First-principles data

the aqueous equilibrium [Bi(H2O)8]³⁺ + C6H5N3 ⇌ [Bi(C6H5N3)(H2O)7]³⁺ + H2O, ligand, in any protonation state: benzotriazole by r2SCAN-D4/SMD//B3LYP-D4 with 12 explicit outer waters (remark: the same calculation in ωB97M-V/SMD missed its lab check; the method's mean absolute error on like measurements is 1.9 log units) → log₁₀ K_bind (25 °C) -2.5
the aqueous equilibrium [Co(NO3)(H2O)5]⁺ + NO3⁻ ⇌ [Co(NO3)2(H2O)3] + 2 H2O, ligand, in any protonation state: nitrate by PBE0-D3(BJ)/SMD//B3LYP-D4 with 12 explicit outer waters (remark: the same calculation in ωB97M-V/SMD missed its lab check; the method's mean absolute error on like measurements is 2.2 log units) → log₁₀ K_bind (25 °C) 2.0
reaction of [Ru(H₂O)₆]³⁺ with CHN₄⁻ in water to give [Ru(CH₂N₄)(OH)(H₂O)₄]²⁺ and H₂O, ligand, in any protonation state: tetrazolate by ωB97M-V/SMD//B3LYP-D4 with no outer waters (remark: this method missed its lab check; the method's mean absolute error on like measurements is 8.1 log units) → log₁₀ K_bind (25 °C) 18.9, standard Gibbs free energy of reaction at 25 °C -107.9 kJ mol⁻¹
reaction [Zn(H₂O)₆]²⁺ + C₅H₈NO₂⁻ ⇌ [Zn(C₅H₈NO₂)(H₂O)₄]⁺ + 2 H₂O in aqueous solution, ligand, in any protonation state: L-prolinate by r2SCAN-D4/SMD//B3LYP-D4 with no outer waters (remark: the same calculation in ωB97M-V/SMD missed its lab check; the method's mean absolute error on like measurements is 8.8 log units) → log₁₀ K_bind (25 °C) 12.4
the aqueous equilibrium [Zn(HO2)(H2O)5]⁺ + HO2⁻ ⇌ [Zn(HO2)2(H2O)3] + 2 H2O, ligand, in any protonation state: peroxide by ωB97M-V/SMD//B3LYP-D4 with 12 explicit outer waters plus a DLPNO-CCSD(T) correction found without them (remark: the same calculation in ωB97M-V/SMD missed its lab check; the method's mean absolute error on like measurements is 2.3 log units) → log₁₀ K_bind (25 °C) 4.0
[Ni(H₂O)₆]²⁺ + C₆H₅N₃ ⇌ [Ni(C₆H₅N₃)(H₂O)₅]²⁺ + H₂O in water, ligand, in any protonation state: benzotriazole by ωB97M-V/C-PCM//B3LYP-D4 with no outer waters (remark: the same calculation in ωB97M-V/SMD missed its lab check) → log₁₀ K_bind (25 °C) 2.3
displacement of H₂O from [AgI₂(H₂O)]⁻ by I⁻ to form [AgI₃]²⁻ in water by r2SCAN-D4/SMD//B3LYP-D4 with 12 explicit outer waters (remark: the same calculation in ωB97M-V/SMD missed its lab check; the method's mean absolute error on like measurements is 1.9 log units) → log₁₀ K_bind (25 °C) -0.4
formation of [Pb(HO₂)(H₂O₂)(OH)(H₂O)] and 3 H₂O from [Pb(HO₂)(H₂O)₅]⁺ and HO₂⁻ in aqueous solution, ligand, in any protonation state: peroxide by PBE0-D3(BJ)/SMD//B3LYP-D4 with 12 explicit outer waters (remark: the same calculation in ωB97M-V/SMD missed its lab check; the method's mean absolute error on like measurements is 2.2 log units) → log₁₀ K_bind (25 °C) 3.2
ligand exchange [Cr(H₂O)₆]³⁺ + F⁻ → [CrF(H₂O)₅]²⁺ + H₂O in water by LC-ωPBE-D3(BJ)/SMD//B3LYP-D4 with no outer waters (remark: the same calculation in ωB97M-V/SMD missed its lab check; the method's mean absolute error on like measurements is 8.8 log units) → log₁₀ K_bind (25 °C) 23.7
the aqueous equilibrium [Sr(H2O)9]²⁺ + C2H6O7P2²⁻ ⇌ [Sr(C2H6O7P2)(H2O)5] + 4 H2O, ligand, in any protonation state: 1-hydroxyethane-1,1-diphosphonate by LC-ωPBE-D3(BJ)/SMD//B3LYP-D4 with no outer waters (remark: the same calculation in ωB97M-V/SMD missed its lab check; the method's mean absolute error on like measurements is 8.8 log units) → log₁₀ K_bind (25 °C) 13.2
aqueous equilibrium [Ba(H2O)9]²⁺ + C2H4O7P2⁴⁻ ⇌ [Ba(C2H4O7P2)(H2O)6]²⁻ + 3 H2O, ligand, in any protonation state: 1-hydroxyethane-1,1-diphosphonate by ωB97M-V/C-PCM//B3LYP-D4 with no outer waters (remark: the same calculation in ωB97M-V/SMD missed its lab check) → log₁₀ K_bind (25 °C) 25.8
aqueous equilibrium [Pb(H2O)6]²⁺ + C2H4O7P2⁴⁻ ⇌ [Pb(C2H4O7P2)(H2O)]²⁻ + 5 H2O, ligand, in any protonation state: 1-hydroxyethane-1,1-diphosphonate by PBE0-D3(BJ)/SMD//B3LYP-D4 with 12 explicit outer waters (remark: the same calculation in ωB97M-V/SMD missed its lab check; the method's mean absolute error on like measurements is 2.2 log units) → log₁₀ K_bind (25 °C) 18.7